asymmetric Σ75 grain boundary (3 -4 0)/(2 -11 10) (52.2°) of Rh (fcc) with C at the interface, lowest-energy configuration from the search, coverage 3.69 nm⁻²
functional: r2SCAN
shortest C-Rh contact: 1.95 Å
average atoms-in-molecules (AIM) charge of the C solutes: -0.53 e
mean atomic volume of the C solutes from Voronoi tessellation: 9.8 Å^3